We ran PBEsol on the (11-20) surface of Cr₂NbMoN₄ (P3m1) (5.6 Å thin film) (remark: doubtful) and found that its net magnetization is 0.12 μ_B/atom.
When a freestanding sheet of CeH₂P₂O₆ (P-3m1) (1L nanosheet) is calculated with TM, the electron affinity χ is 5.26 eV.
When the (11-20) surface of MgCd₂HgTe₄ (R3m) (6.9 Å thin film) is calculated with HISS, the theoretical E_g (direct) is 2.432 eV.
We ran HSE06 on Te substituting for Mg in MgAl2O4 (Cmcm) (1 in 6) and found that its lattice constant a is 2.802 Å, its lattice constant b is 9.199 Å, its unit-cell edge length c is 9.700 Å, its mean dopant–neighbour distance over the 6 closest atoms is 2.383 Å and its ΔV_atom/V_atom is 5.226 %.
We ran r2SCAN on Sc5Al3Ir4Co2Ni2 (Pm) and found that its V/N is 14.9 Å³/atom.
We ran MS-PBEl on Ga₄Al₄Se₇S (P3m1) and found that its theoretical largest energy gap near the Fermi level is 1.407 eV and its theoretical energy separation between the highest filled and lowest empty states is 1.407 eV.
When a neutral B interstitial in Ag4GaSn (C2/m) (24-atom cell) is calculated with LDA, the DOS within ~0.4 eV of E_F is 0.298 states/eV per atom.
When Co₄Ni₅Cu (Cm) is calculated with HSE06, the net magnetization is 1.14 μ_B/atom.
When a neutral Se vacancy (site 1 of 7) in Pb₆Sn₂Se₇Te (Pm) (32-site supercell, all Δμ = 0 relative to the elemental phases) is calculated with r²SCAN+SOC (remark: doubtful: it includes the strain energy of another functional's geometry), the E_form is 2.32 eV.
We ran PBEsol on TiTaW₂ (Imm2) and found that its theoretical band gap is 0.00 eV.
We ran rVV10 on Na₂ReI₆ (P-31m) (remark: not the ground state; doubtful) and found that its m_h* (harmonic average over directions) is 1.963 mₑ.
When a P-for-O substitution (site 1 of 9) in La₄LuScO₉ (Cm) (1 out of 18) is calculated with HSE12s, the theoretical largest energy gap near the Fermi level is 1.850 eV, the theoretical energy separation between the highest filled and lowest empty states is 1.605 eV, the net magnetic moment of the simulation cell (spin only) is 1 μB and the maximum atom-resolved spin moment is 0.548 μB.
When a Na-for-Ge substitution in C11b molybdenum digermanide (1 out of 18) is calculated with HSE06, the DOS within ~0.4 eV of E_F is 0.317 states/eV per atom.
We ran r²SCAN+SOC on the (0001) surface of La₄Zn₂In (R-3m) (8.4 Å thin film) and found that its work function is 2.31 eV.
When InSiTe3 (C2/m) is calculated with rVV10, the formation energy per atom is -0.17 eV atom⁻¹.
When the (11-20) surface of Cs₅CuBi₂ (R-3m) (9.7 Å thin film) is calculated with HSE06, the theoretical band gap is 0.32 eV.